* orthorhombic As2S5 (Fdd2): HSE06, on the structure from r²SCAN, of the electrons alone, at long wavelengths optical birefringence from the HSE06 hybrid functional 0.576, refractive index n (HSE06) 2.118; vs experimental value: As2S5 (amorphous): refractive index 2.2 (at 633 nm)
* orthorhombic BaTe2O6 (Cmcm): HSE06, on the structure from r²SCAN+rVV10, of the electrons alone, at long wavelengths optical birefringence from the HSE06 hybrid functional 0.243, refractive index n (HSE06) 2.000
* cubic spinel CuIn5S8: HSE06, on the structure from r²SCAN+rVV10, of the electrons alone, at long wavelengths optical birefringence from the HSE06 hybrid functional 0.000, refractive index n (HSE06) 2.593
* orthorhombic NaCuZrS3 (Pnma): HSE06, on the structure from r²SCAN, of the electrons alone, at long wavelengths optical birefringence from the HSE06 hybrid functional 0.619, refractive index n (HSE06) 2.493
* rhombohedral ZrNb3O6 (R-3): HSE06, on the structure from r²SCAN, of the electrons alone, at long wavelengths optical birefringence from the HSE06 hybrid functional 0.032, refractive index n (HSE06) 2.411
* tetragonal Hg2CdZnS4 (I-42m): HSE06, on the structure from r²SCAN+rVV10, of the electrons alone, at long wavelengths optical birefringence from the HSE06 hybrid functional 0.018, refractive index n (HSE06) 2.517
* CuAlSeS (Cc): HSE06, on the structure from r²SCAN+rVV10, of the electrons alone, at long wavelengths optical birefringence from the HSE06 hybrid functional 0.029, refractive index n (HSE06) 2.437
* Ti2SnO6 (P42/mnm): HSE06, on the structure from r²SCAN, of the electrons alone, at long wavelengths optical birefringence from the HSE06 hybrid functional 0.139, refractive index n (HSE06) 2.285